Calculated properties

the aqueous cleavage of the In-O bond of In(OH)F(H2O)-OIn(OH)2(H2O) (a cluster model of In2O3) by HF2⁻, 3 further explicit waters, etchant at 1 mol/L, a path on which the metal first binds the new group | r2SCAN-D4/SMD//B3LYP-D4 (remark: this method missed its lab check; the metal has fewer neighbors than in many solids, so may react far more easily than its film; the metal may hold too few waters; ωB97M-V's barriers on metals are below measured ones; forms with a further bridge, which can be much lower, were left out) | effective activation Gibbs energy at 25 °C (maximum rise above the lowest preceding minimum, reactants included) 42.1 kJ mol⁻¹ | log₁₀(k_TST/s⁻¹) per bond (25 °C, [etchant] = 1 M) 5.4
aqueous cleavage of the Si-Si bond of Si(OH)3-SiH2CH3 (a cluster model of carbon-doped silicon) by HF, 3 additional explicit water molecules, 1 M etchant, associative mechanism | r2SCAN-D4/SMD//B3LYP-D4 (remark: this method missed its lab check) | effective activation Gibbs energy at 25 °C (maximum rise above the lowest preceding minimum, reactants included) 97.0 kJ mol⁻¹ | log₁₀(k_TST/s⁻¹) per bond (25 °C, [etchant] = 1 M) -4.2
the aqueous cleavage of the Si-N bond of Si(OH)3-N(CH3)SiH3 (a cluster model of SiCN) by HF2⁻, 3 further explicit waters, etchant at 1 mol/L, associative path | ωB97M-V/C-PCM//B3LYP-D4 (remark: this method missed its lab check; ωB97M-V's Si-N barriers are far below those from measured etch rates) | effective activation Gibbs energy at 25 °C (maximum rise above the lowest preceding minimum, reactants included) 56.6 kJ mol⁻¹ | log₁₀(k_TST/s⁻¹) per bond (25 °C, [etchant] = 1 M) 2.9
aqueous cleavage of the Si-P bond in SiF3-PH2 (cluster model of phosphorus-doped silicon) by HF2⁻, with 3 extra explicit water molecules and 1 M etchant, via an associative route other than the lowest route identified | DLPNO-CCSD(T)/CBS//B3LYP-D4 plus ωB97M-V/SMD solvation (remark: this method missed its lab check; rough, as a constrained structure stands in for a saddle) | effective activation Gibbs energy at 25 °C (maximum rise above the lowest preceding minimum, reactants included) 61.5 kJ mol⁻¹
aqueous cleavage of the Si-Si bond of SiF-Si at a corner of a ten-atom cage cut from silicon and capped with H, as on a (111) face (a cluster model of silicon) by water (helped by H3PO4), with 3 extra explicit water molecules and 1 M etchant, via an associative route other than the lowest route identified | PBE0-D3(BJ)/SMD//B3LYP-D4 (remark: this method missed its lab check; rough, as a constrained structure stands in for a saddle) | effective activation Gibbs energy at 25 °C (maximum rise above the lowest preceding minimum, reactants included) 109.7 kJ mol⁻¹
wet-etch step in which aqueous OH⁻ breaks the Si-H bond of the silicon model cluster Si(SiH3)3-H, 4 additional explicit water molecules, 1 M etchant, associative mechanism | ωB97M-V/C-PCM//B3LYP-D4 (remark: this method missed its lab check) | effective activation Gibbs energy at 25 °C (maximum rise above the lowest preceding minimum, reactants included) 78.0 kJ mol⁻¹ | log₁₀(k_TST/s⁻¹) per bond (25 °C, [etchant] = 1 M) -0.9
Ge-O bond scission by aqueous OH⁻ in GeF3-OSi(OH)3 (a model cluster for Ge silicate), with 3 extra explicit water molecules and 1 M etchant, via an associative route other than the lowest route identified | r2SCAN-D4/SMD//B3LYP-D4 (remark: this method missed its lab check; rough, as a constrained structure stands in for a saddle) | effective activation Gibbs energy at 25 °C (maximum rise above the lowest preceding minimum, reactants included) 30.7 kJ mol⁻¹
wet-chemical oxidation by aqueous ClO⁻ of the Si-H bond in SiH3-H, 1 M etchant plus 3 more explicit water molecules, one-step oxidation channel, not the lowest channel identified | r2SCAN-D4/SMD//B3LYP-D4 (remark: this method missed its lab check; only the oxidant's O transfer was searched, and its Cl transfer may be much faster) | effective activation Gibbs energy at 25 °C (maximum rise above the lowest preceding minimum, reactants included) 50.2 kJ mol⁻¹